Calculated properties

At the LDA level, ScFe4Si2 (P42/mnm) shows a total magnetic moment per atom of 0.44 μB per atom. At the EAM (force field) level, a (11-20) slab of CoAg3Al3 (R3m) (film thickness 7.1 Å) shows a surface energy σ of 1.15 J m⁻². At the PBEsol+DMFT level, RhGa4 (P-421c) shows a largest paramagnetic-state d-shell local moment at long times of 0.044 Bohr magnetons, a maximum equal-time d-shell moment of 1.177 Bohr magnetons and a QP mass enhancement of 1.034. According to LDA, Cr3W3Os2S8 (P1) (remark: doubtful: it includes the strain energy of another functional's geometry) has a formation energy of -0.45 eV/atom. According to PBEsol, the neutral iron vacancy (V_Fe) in Fe2GaAl (Fm-3m) (supercell size: 32 atoms) has a density of states within about 0.4 eV of the Fermi energy of 1.069 states/eV per atom, a spin polarization near the Fermi level of -55.41 % and a total spin moment per cell of 10.49 Bohr magnetons. According to PBEsol, a neutral Nb vacancy in TaNbSn (I4mm) (27-atom cell) has a density of states within about 0.4 eV of the Fermi energy of 0.587 states/eV per atom. According to MS1, InGa3N2As2 (Cmm2) has a density of states within about 0.4 eV of the Fermi energy of 0.118 states/eV per atom. At the SevenNet-l3i5 (machine-learned potential) level, Zr4Pd4Cu4Ga2AlIn (I-42m) shows a formation energy of -0.54 eV/atom. According to r2SCAN+D3(BJ), Cu substituting for Cd in wurtzite CdS (P63mc) (1 in 18) has a total spin moment per cell of 0.998 Bohr magnetons and a largest on-site spin moment of 0.368 Bohr magnetons. According to r²SCAN, a (11-20) slab of CsScMnBr6 (P312) (film thickness 3.4 Å) has a surface energy σ of 0.13 J m⁻². According to WC, Pd substituting for Ga in ZnGa2O4 (I41/amd) (1 in 8) (remark: doubtful: it includes the strain energy of another functional's geometry) has a substitution energy E_sub of 4.46 eV. At the MACE-MPA-0 (machine-learned potential) level, the (110) surface of In2Ti2O7 (C2/m) (10.4 Å film) shows a surface energy σ of 0.88 J m⁻². According to vdW-DF2, a (110) slab of CaPtAs (Pmc21) (film thickness 7.8 Å) has an electron affinity of 3.35 eV. At the HSEsol level, the (100) surface of Au2Ag3 (Fdd2) (9.7 Å film) shows a WF of 4.78 eV. According to HSE12s, Sc4Ni2GaGe4 (C2/m) has a calculated band-gap energy of 0.00 eV. At the PBEsol level, the (100) surface of V5W2Cr (I4/mmm) (6.3 Å film) shows a density of states within about 0.2 eV of the Fermi energy of 1.304 states/eV per atom.